Relaxed structures from a DFT study of interstitial Cu at the Cd core of the Frank partial of interstitial type in CdTe (F-43m)

They can include metastable forms and reference structures, such as a clean host or a free molecule. Learned potentials proposed many of the starting structures, and made any amorphous part.

The defect in the dipole's cell (Cd312CuTe312, charge +1), relaxed in r2SCAN:
625
Lattice="24.1519 -24.6526 0.0031 23.9229 24.6526 -0.1369 0 0 18.5481" pbc="T T T"
Cd 33.589 0.369 -0.053
Cd 41.671 2.228 -0.112
Te 33.554 3.332 -0.068
Te 19.869 7.14 -0.053
Te 28.046 7.091 -0.075
Cd 22.592 8.013 -0.066
Cd 30.714 8.114 -0.088
Cd 38.498 9.311 -0.113
Te 22.68 10.864 -0.086
Te 30.767 10.984 -0.108
Cd 25.373 11.793 -0.097
Cd 17.416 12.192 -0.07
Cd 33.293 12.334 -0.114
Cd 28.084 15.627 -0.121
Cd 27.933 -18.432 -0.026
Te 27.932 -15.614 -0.022
Cd 30.622 -14.761 -0.017
Te 14.688 -12.511 0.021
Te 30.633 -11.943 -0.022
Te 22.64 -11.828 -0.02
Cd 33.401 -11.346 -0.023
Cd 17.26 -11.249 0
Cd 25.309 -10.849 -0.025
Te 9.51 -9.483 0.01
Te 33.358 -8.489 -0.028
Te 17.363 -8.406 -0.001
Cd 12.056 -8.162 0.031
Te 25.347 -8.008 -0.026
Cd 36.134 -7.963 -0.023
Cd 19.94 -7.16 -0.016
Cd 28.049 -7.105 -0.027
Cd 6.772 -5.109 0.019
Te 36.075 -5.074 0.002
Te 19.969 -4.3 -0.016
Te 28.114 -4.253 -0.028
Cd 30.852 -3.425 -0.023
Cd 22.644 -3.304 -0.023
Te 6.722 -2.29 0.003
Te 30.877 -0.534 -0.003
Te 22.625 -0.447 -0.029
Cd 17.058 0.315 -0.023
Cd 25.344 0.462 -0.021
Te 17.02 3.329 0.027
Te 25.313 3.315 -0.043
Cd 28.031 4.236 -0.045
Cd 19.747 4.256 -0.026
Cd 35.812 5.12 -0.018
Te 11.86 8.56 0.031
Cd 14.699 8.776 -0.022
Te 14.638 11.648 -0.04
Te 12.228 -5.336 0.056
Cd 11.827 5.802 0.301
Cd 37.838 2.056 0.887
Te 8.083 1.554 2.011
Te 43.135 -2.351 2.122
Cd 40.522 -1.398 2.086
Cd 13.674 -1.033 2.099
Cd 45.518 2.398 2.148
Te 40.239 -5.798 2.176
Cd 42.998 -5.161 2.173
Te 16.009 -4.679 2.244
Cd 8.068 -1.243 2.229
Te 40.31 1.388 2.197
Cd 5.381 2.393 2.179
Te 12.865 4.112 2.24
Te 37.379 4.476 2.237
Cd 39.93 5.757 2.155
Te 32.109 7.186 2.223
Cd 26.668 8.018 2.245
Cd 34.555 8.697 2.201
Te 26.733 10.867 2.222
Te 18.647 11.08 2.249
Te 34.691 11.537 2.203
Cd 21.377 11.863 2.234
Cd 29.398 11.892 2.213
Te 21.416 14.701 2.208
Te 29.462 14.744 2.196
Cd 24.108 15.599 2.201
Cd 16.09 16.034 2.219
Cd 32.048 15.956 2.2
Te 24.112 18.432 2.176
Cd 26.766 19.412 2.181
Cd 24.138 23.223 2.158
Te 24.219 -23.259 2.277
Te 21.395 -19.443 2.303
Cd 24.022 -18.419 2.295
Te 16.016 -16.082 2.32
Te 31.929 -15.748 2.289
Te 23.97 -15.594 2.298
Cd 18.615 -14.905 2.308
Cd 26.628 -14.626 2.291
Te 34.691 -12.347 2.319
Te 18.66 -12.074 2.31
Te 26.644 -11.797 2.295
Cd 13.291 -11.745 2.347
Cd 21.272 -10.926 2.298
Cd 29.345 -10.919 2.294
Te 37.433 -9.045 2.288
Te 21.317 -8.08 2.297
Te 29.382 -8.081 2.291
Cd 15.947 -7.535 2.287
Cd 32.133 -7.336 2.287
Cd 23.986 -7.08 2.294
Te 8.23 -5.867 2.313
Te 32.181 -4.46 2.29
Te 24.036 -4.229 2.288
Cd 34.96 -3.759 2.324
Cd 18.564 -3.394 2.304
Cd 26.741 -3.313 2.291
Te 2.85 -2.405 2.32
Te 35.014 -0.796 2.273
Te 18.51 -0.508 2.301
Te 26.765 -0.458 2.291
Cd 29.489 0.439 2.319
Cd 21.211 0.474 2.285
Te 21.169 3.336 2.29
Te 29.446 3.304 2.27
Cd 23.905 4.228 2.279
Cd 32.137 4.287 2.256
Cd 15.652 4.593 2.27
Te 5.055 5.205 2.273
Cd 7.701 6.096 2.281
Te 23.965 7.079 2.254
Te 15.843 7.512 2.284
Cd 18.596 8.221 2.266
Cd 13.345 12.739 2.28
Te 13.431 -8.91 2.369
Cd 10.805 -4.603 2.371
Cd 10.542 9.48 2.381
Te 10.88 -1.765 2.466
Cd 37.128 0.075 4.048
Te 39.048 -2.05 4.387
Cd 11.784 5.475 4.449
Cd 25.523 -22.241 4.549
Cd 38.914 -4.845 4.501
Cd 44.397 -1.418 4.457
Te 4.017 1.439 4.483
Te 44.271 1.39 4.454
Cd 41.622 2.29 4.545
Cd 8.975 2.361 4.54
Te 41.378 5.082 4.48
Te 35.98 7.894 4.495
Cd 30.725 8.11 4.545
Cd 38.503 9.273 4.502
Te 30.769 10.98 4.531
Cd 25.377 11.797 4.539
Cd 33.302 12.32 4.531
Te 25.433 14.64 4.517
Te 17.373 14.999 4.538
Cd 28.095 15.639 4.513
Cd 20.121 15.697 4.524
Te 20.132 18.518 4.493
Te 28.114 18.479 4.49
Cd 22.816 19.411 4.494
Te 22.868 22.241 4.471
Te 25.306 -19.416 4.604
Cd 20.076 -18.523 4.622
Cd 27.944 -18.441 4.596
Te 20.01 -15.712 4.628
Te 27.928 -15.62 4.602
Cd 30.613 -14.761 4.588
Cd 22.642 -14.653 4.618
Te 14.704 -12.542 4.644
Te 30.632 -11.941 4.608
Te 22.639 -11.821 4.62
Cd 33.392 -11.308 4.633
Cd 17.256 -11.233 4.617
Cd 25.309 -10.847 4.614
Te 33.36 -8.463 4.611
Te 17.345 -8.387 4.602
Te 25.349 -8.006 4.613
Cd 36.139 -7.94 4.604
Cd 19.936 -7.176 4.614
Cd 28.052 -7.104 4.611
Cd 6.803 -5.077 4.608
Te 36.087 -5.054 4.624
Te 19.978 -4.315 4.602
Te 28.114 -4.253 4.61
Cd 14.694 -3.934 4.636
Cd 30.853 -3.425 4.605
Cd 22.649 -3.306 4.602
Te 6.844 -2.247 4.573
Cd 4.161 -1.38 4.608
Te 30.9 -0.536 4.627
Te 22.635 -0.449 4.595
Cd 17.108 0.412 4.627
Cd 33.629 0.364 4.565
Cd 25.353 0.461 4.604
Te 25.321 3.314 4.595
Te 33.55 3.322 4.577
Te 16.974 3.368 4.589
Cd 28.04 4.235 4.589
Cd 19.729 4.256 4.599
Cd 35.856 5.042 4.602
Te 8.977 5.166 4.604
Te 19.867 7.14 4.586
Te 28.052 7.09 4.561
Cd 22.593 8.011 4.574
Te 11.843 8.32 4.633
Cd 14.65 8.741 4.587
Te 22.685 10.864 4.551
Te 14.602 11.608 4.598
Cd 17.382 12.163 4.562
Te 9.511 -9.492 4.661
Cd 12.031 -8.117 4.688
Te 14.59 -1.075 4.687
Te 12.142 -5.284 4.759
Te 11.718 1.762 4.944
Cd 11.557 -1.098 5.092
Cd 37.731 2.009 5.77
Cd 40.501 -1.38 6.696
Cd 45.562 2.381 6.748
Te 40.24 -5.81 6.817
Cd 42.994 -5.157 6.814
Te 43.116 -2.349 6.773
Te 7.681 1.395 6.806
Cd 39.973 5.786 6.807
Cd 34.584 8.651 6.829
Te 34.703 11.497 6.838
Cd 29.395 11.89 6.847
Te 21.416 14.698 6.842
Te 29.453 14.741 6.834
Cd 24.109 15.599 6.833
Cd 32.031 15.968 6.833
Te 24.126 18.433 6.806
Cd 26.783 19.417 6.805
Cd 24.163 23.241 6.767
Te 24.284 -23.239 6.885
Te 21.395 -19.457 6.933
Te 29.21 -19.401 6.926
Cd 24.018 -18.429 6.919
Te 31.911 -15.708 6.919
Te 23.972 -15.604 6.931
Cd 18.612 -14.882 6.94
Cd 26.634 -14.645 6.927
Te 34.694 -12.393 6.928
Te 18.649 -12.051 6.941
Te 26.636 -11.814 6.931
Cd 21.268 -10.921 6.938
Cd 29.336 -10.945 6.93
Te 37.425 -9.049 6.917
Te 21.31 -8.074 6.936
Te 29.365 -8.106 6.929
Cd 15.977 -7.603 6.95
Cd 32.111 -7.364 6.935
Cd 23.981 -7.076 6.928
Te 16.096 -4.753 6.935
Te 32.14 -4.495 6.928
Te 24.024 -4.226 6.926
Cd 18.61 -3.381 6.92
Cd 26.731 -3.313 6.925
Te 2.878 -2.396 6.908
Te 18.552 -0.503 6.922
Te 26.758 -0.459 6.926
Cd 29.486 0.432 6.937
Cd 21.24 0.479 6.912
Te 40.344 1.405 6.861
Cd 5.077 2.442 6.883
Te 21.161 3.341 6.917
Te 29.445 3.297 6.909
Cd 23.898 4.229 6.908
Cd 32.136 4.283 6.892
Te 37.405 4.541 6.913
Cd 7.718 6.152 6.911
Te 23.969 7.08 6.891
Te 32.114 7.179 6.862
Te 15.817 7.498 6.92
Cd 26.672 8.018 6.878
Cd 18.589 8.217 6.903
Cd 10.543 9.415 6.922
Te 26.731 10.866 6.859
Te 18.638 11.075 6.883
Cd 21.372 11.859 6.866
Cd 13.339 12.738 6.918
Cd 16.083 16.023 6.856
Te 16.014 -16.055 6.965
Cd 13.299 -11.777 6.96
Te 13.445 -8.943 6.978
Te 8.169 -5.856 6.958
Cd 34.922 -3.843 6.968
Cd 8.085 -1.417 6.96
Te 34.883 -0.896 6.957
Cd 15.912 4.545 6.979
Cd 10.697 -4.525 7.091
Te 12.984 4.727 7.105
Te 10.759 -1.757 7.608
Te 12.023 2.143 7.65
Cd 37.051 -0.002 8.597
Te 14.543 -0.911 8.824
Cd 9.223 2.523 8.809
Te 39.03 -2.051 9.013
Cd 38.91 -4.848 9.131
Cd 44.431 -1.421 9.078
Te 44.333 1.389 9.081
Te 41.401 5.079 9.129
Cd 38.493 9.289 9.143
Cd 33.301 12.321 9.144
Te 20.146 18.531 9.128
Te 28.081 18.465 9.137
Cd 22.833 19.417 9.122
Te 22.905 22.246 9.09
Cd 25.455 -22.231 9.247
Te 25.291 -19.408 9.244
Cd 27.929 -18.436 9.246
Cd 22.646 -14.657 9.249
Cd 33.4 -11.353 9.249
Cd 25.307 -10.851 9.248
Te 33.358 -8.498 9.243
Te 25.339 -8.011 9.247
Cd 36.136 -7.966 9.244
Cd 28.041 -7.113 9.244
Te 28.098 -4.262 9.244
Cd 14.67 -3.755 9.163
Cd 30.836 -3.439 9.242
Cd 22.643 -3.306 9.248
Te 22.625 -0.448 9.242
Cd 17.059 0.313 9.249
Cd 33.566 0.34 9.223
Cd 25.346 0.46 9.242
Te 3.935 1.425 9.232
Cd 41.694 2.285 9.165
Te 25.312 3.313 9.228
Te 33.544 3.307 9.221
Cd 28.03 4.233 9.22
Cd 19.747 4.256 9.246
Te 9.058 5.263 9.221
Te 19.868 7.139 9.22
Te 28.05 7.088 9.197
Te 35.981 7.88 9.162
Cd 22.591 8.012 9.206
Cd 30.721 8.11 9.174
Te 22.678 10.864 9.187
Te 30.769 10.98 9.164
Te 14.637 11.648 9.232
Cd 25.37 11.793 9.175
Cd 17.415 12.189 9.205
Te 25.421 14.635 9.155
Te 17.39 15.021 9.176
Cd 28.082 15.628 9.151
Cd 20.138 15.711 9.16
Cd 20.094 -18.514 9.255
Te 20.012 -15.706 9.256
Te 27.93 -15.618 9.251
Cd 30.62 -14.766 9.255
Te 14.688 -12.528 9.292
Te 30.631 -11.949 9.251
Te 22.638 -11.826 9.253
Cd 17.256 -11.256 9.27
Te 9.514 -9.495 9.279
Te 17.362 -8.411 9.272
Cd 12.058 -8.167 9.302
Cd 19.939 -7.162 9.256
Te 12.229 -5.341 9.328
Cd 6.769 -5.107 9.29
Te 36.085 -5.085 9.269
Te 19.968 -4.302 9.257
Te 6.72 -2.288 9.277
Cd 4.06 -1.394 9.263
Te 30.851 -0.549 9.275
Te 17.02 3.328 9.301
Cd 35.843 5.028 9.251
Te 11.859 8.56 9.304
Cd 14.697 8.776 9.251
Cd 11.826 5.802 9.575
Cd 37.734 1.998 10.223
Cd 40.523 -1.359 11.287
Te 8.082 1.554 11.285
Cd 42.998 -5.155 11.447
Te 43.127 -2.344 11.391
Cd 13.674 -1.033 11.371
Te 40.32 1.423 11.448
Cd 45.52 2.391 11.422
Cd 39.985 5.79 11.443
Cd 24.135 23.221 11.432
Te 40.241 -5.801 11.452
Te 16.01 -4.681 11.517
Cd 8.068 -1.244 11.502
Cd 5.38 2.392 11.453
Te 29.433 3.3 11.546
Te 12.864 4.115 11.515
Cd 23.904 4.226 11.55
Cd 32.117 4.287 11.518
Cd 15.652 4.593 11.544
Te 5.053 5.204 11.546
Te 23.963 7.078 11.526
Te 32.106 7.184 11.499
Cd 26.665 8.018 11.512
Cd 18.595 8.22 11.54
Cd 34.551 8.694 11.45
Te 26.732 10.867 11.493
Te 18.646 11.08 11.524
Te 34.691 11.531 11.471
Cd 21.376 11.864 11.508
Cd 29.395 11.893 11.479
Te 21.415 14.701 11.482
Te 29.461 14.745 11.466
Cd 24.107 15.6 11.475
Cd 16.089 16.029 11.494
Cd 32.046 15.957 11.462
Te 24.111 18.433 11.451
Cd 26.765 19.412 11.455
Te 24.222 -23.261 11.554
Te 21.399 -19.448 11.574
Cd 24.025 -18.423 11.568
Te 16.016 -16.057 11.595
Te 31.927 -15.75 11.563
Te 23.967 -15.599 11.571
Cd 18.623 -14.896 11.58
Cd 26.625 -14.636 11.565
Te 34.689 -12.35 11.593
Te 18.658 -12.067 11.586
Te 26.633 -11.807 11.569
Cd 13.294 -11.75 11.613
Cd 21.272 -10.924 11.572
Cd 29.334 -10.94 11.567
Te 37.432 -9.05 11.56
Te 13.432 -8.914 11.641
Te 21.313 -8.079 11.572
Te 29.358 -8.104 11.565
Cd 15.948 -7.537 11.559
Cd 32.108 -7.383 11.559
Cd 23.983 -7.082 11.568
Te 8.23 -5.866 11.582
Cd 10.806 -4.603 11.641
Te 32.124 -4.511 11.563
Te 24.028 -4.232 11.563
Cd 34.901 -3.867 11.593
Cd 18.564 -3.395 11.577
Cd 26.732 -3.318 11.564
Te 2.848 -2.405 11.595
Te 34.873 -0.923 11.59
Te 18.51 -0.51 11.574
Te 26.747 -0.463 11.565
Cd 29.465 0.436 11.586
Cd 21.212 0.473 11.557
Te 21.168 3.334 11.563
Te 37.427 4.482 11.585
Cd 7.699 6.094 11.554
Te 15.842 7.513 11.557
Cd 13.345 12.734 11.553
Te 10.881 -1.765 11.737
Cd 10.54 9.477 11.655
Cd 37.111 -0.162 13.198
Te 39.122 -2.053 13.661
Cd 44.389 -1.416 13.722
Te 44.275 1.393 13.739
Cd 11.783 5.476 13.724
Te 22.861 22.243 13.747
Cd 25.526 -22.241 13.826
Cd 38.893 -4.857 13.759
Te 6.845 -2.248 13.846
Te 4.019 1.439 13.758
Cd 41.642 2.326 13.755
Cd 8.977 2.36 13.814
Te 41.402 5.108 13.773
Cd 35.721 5.157 13.817
Te 28.044 7.092 13.833
Cd 22.593 8.011 13.847
Te 35.96 7.953 13.792
Cd 30.712 8.117 13.812
Cd 38.527 9.289 13.786
Te 22.685 10.863 13.824
Te 30.764 10.985 13.801
Cd 25.378 11.797 13.812
Cd 17.382 12.164 13.838
Cd 33.291 12.335 13.787
Te 25.435 14.64 13.79
Te 17.374 15.001 13.815
Cd 28.097 15.639 13.785
Cd 20.121 15.698 13.798
Te 20.132 18.521 13.766
Te 28.115 18.479 13.763
Cd 22.817 19.412 13.769
Te 25.307 -19.417 13.88
Cd 20.113 -18.512 13.9
Cd 27.945 -18.443 13.871
Te 20.015 -15.705 13.902
Te 27.927 -15.622 13.878
Cd 30.612 -14.765 13.863
Cd 22.648 -14.649 13.892
Te 14.699 -12.53 13.923
Te 30.631 -11.946 13.884
Te 22.638 -11.819 13.894
Cd 33.392 -11.315 13.909
Cd 17.256 -11.229 13.894
Cd 25.309 -10.848 13.889
Te 9.507 -9.481 13.927
Te 33.359 -8.47 13.887
Te 17.344 -8.384 13.878
Te 25.343 -8.008 13.888
Cd 36.141 -7.961 13.882
Cd 19.936 -7.175 13.891
Cd 28.045 -7.11 13.887
Cd 6.805 -5.078 13.88
Te 36.081 -5.072 13.906
Te 19.977 -4.315 13.878
Te 28.1 -4.259 13.886
Cd 14.695 -3.933 13.909
Cd 30.837 -3.438 13.882
Cd 22.648 -3.307 13.879
Cd 4.162 -1.38 13.882
Te 22.63 -0.451 13.871
Te 30.851 -0.544 13.912
Cd 33.57 0.319 13.859
Cd 17.109 0.412 13.9
Cd 25.346 0.46 13.882
Te 25.314 3.313 13.87
Te 33.533 3.313 13.851
Te 16.974 3.368 13.863
Cd 28.029 4.238 13.863
Cd 19.729 4.255 13.873
Te 8.977 5.166 13.878
Te 19.867 7.139 13.86
Te 11.843 8.321 13.908
Cd 14.65 8.741 13.861
Te 14.602 11.609 13.873
Cd 12.032 -8.115 13.957
Te 12.142 -5.282 14.03
Te 14.591 -1.075 13.959
Cd 37.458 2.334 14.114
Te 11.721 1.762 14.215
Cd 11.557 -1.097 14.363
Cd 40.496 -1.425 16.05
Cd 45.569 2.384 16.034
Cd 24.163 23.241 16.041
Te 40.236 -5.797 16.082
Cd 42.997 -5.159 16.089
Te 43.121 -2.347 16.051
Te 7.683 1.394 16.079
Te 40.362 1.381 16.074
Te 37.384 4.581 16.146
Cd 40.001 5.806 16.1
Te 32.096 7.189 16.133
Cd 34.529 8.709 16.114
Te 26.731 10.867 16.132
Te 34.684 11.542 16.108
Cd 21.374 11.859 16.14
Cd 29.395 11.892 16.121
Te 21.418 14.698 16.114
Te 29.454 14.743 16.108
Cd 24.111 15.598 16.106
Cd 16.086 16.031 16.13
Cd 32.031 15.97 16.106
Te 24.129 18.432 16.079
Cd 26.786 19.416 16.079
Te 24.287 -23.24 16.163
Te 21.404 -19.456 16.217
Te 29.211 -19.4 16.202
Cd 24.027 -18.426 16.198
Te 31.912 -15.707 16.195
Te 23.975 -15.601 16.206
Cd 18.623 -14.877 16.219
Cd 26.637 -14.642 16.202
Te 34.696 -12.39 16.206
Te 18.65 -12.049 16.217
Cd 13.295 -11.764 16.24
Te 26.638 -11.811 16.206
Cd 21.27 -10.919 16.215
Cd 29.338 -10.941 16.204
Te 37.428 -9.049 16.199
Te 21.311 -8.073 16.212
Te 29.369 -8.102 16.204
Cd 15.976 -7.599 16.226
Cd 32.115 -7.359 16.208
Cd 23.982 -7.075 16.206
Te 8.17 -5.854 16.231
Te 16.095 -4.749 16.21
Te 32.144 -4.488 16.202
Te 24.024 -4.226 16.204
Cd 34.924 -3.841 16.243
Cd 18.61 -3.38 16.196
Cd 26.731 -3.314 16.206
Te 2.878 -2.397 16.182
Cd 8.086 -1.418 16.233
Te 34.91 -0.886 16.213
Te 18.551 -0.502 16.197
Te 26.748 -0.458 16.207
Cd 29.469 0.439 16.232
Cd 21.239 0.479 16.19
Cd 5.08 2.443 16.158
Te 21.16 3.341 16.192
Te 29.437 3.303 16.182
Cd 23.896 4.229 16.185
Cd 32.121 4.293 16.178
Cd 7.72 6.154 16.186
Te 23.967 7.08 16.165
Te 15.818 7.498 16.194
Cd 26.668 8.02 16.153
Cd 18.59 8.217 16.177
Cd 10.544 9.417 16.198
Te 18.64 11.075 16.157
Cd 13.341 12.737 16.195
Te 16.018 -16.044 16.253
Te 13.442 -8.932 16.253
Cd 15.912 4.545 16.253
Cd 10.699 -4.524 16.364
Te 12.984 4.727 16.379
Cu 38.133 2.268 16.793
Te 10.761 -1.755 16.88
Te 12.021 2.143 16.922
Cd 37.164 0.008 17.703
Te 14.542 -0.908 18.1
Cd 9.223 2.523 18.083
Te 39.014 -2.06 18.341
Cd 38.893 -4.874 18.399
Cd 14.668 -3.752 18.438
Cd 44.437 -1.422 18.361
Te 44.329 1.386 18.358
Te 41.394 5.035 18.41
Te 35.963 7.952 18.416
Te 25.423 14.635 18.43
Te 17.39 15.024 18.448
Cd 20.14 15.708 18.433
Te 20.148 18.528 18.401
Te 28.083 18.464 18.411
Cd 22.835 19.414 18.396
Te 22.909 22.244 18.364
Cd 25.46 -22.229 18.524
Te 25.295 -19.406 18.523
Cd 20.078 -18.528 18.532
Te 20.009 -15.717 18.533
Cd 22.643 -14.661 18.525
Cd 4.062 -1.395 18.535
Te 3.939 1.425 18.506
Te 9.059 5.262 18.495
